Calculated properties

Calculations on a self-trapped hole center in the peroxide configuration (q = +2) in amorphous In-Ga-Zn oxide (2:1:3 cation ratio) (on atoms within a few Å of an O site at the top of the valence band, originally bonded to Zn at 2.00 Å, Zn at 2.00 Å, Zn at 2.05 Å, In at 2.14 Å, Fermi level at the conduction band minimum, against the perfect film) with HSE (remark: a learned potential made the glass; not checked against measurements, and a related check on crystals missed; one site in one model) yield a formation energy of the defect in the +2 charge state of 2.83 eV.
Calculations on F interstitial defect in amorphous In2O3 (averaged over sites, EF = CBM, ½F2 reference) with DD-PBE0 (remark: a learned potential made the glass; not checked against measurements) yield a formation energy of the defect in the -1 charge state of -3.02 eV.
Calculations on vacant O site near the boundary between non-crystalline Al2O3 and non-crystalline SiO2 (4.4 Å from interface 1 on the amorphous Al2O3 side, bonded to 3 Al atoms, EF at the valence-band top of amorphous Al2O3, relative to molecular O2) with r²SCAN (remark: one site in one model; not checked against measurements) yield a formation energy, charge state 0 of 6.20 eV, a formation energy, charge state -1 of 10.74 eV and a formation energy, charge state -2 of 15.19 eV.
With r2SCAN+rVV10//rev-vdW-DF2, we obtain for adsorbed B2 on the Ni-terminated (100) surface of δ-Ni2Si (axis convention b < a < c) (remark: the same calculation in rev-vdW-DF2 missed its lab check) a formation energy referenced to gas-phase BH3 and H2 of -1.16 eV.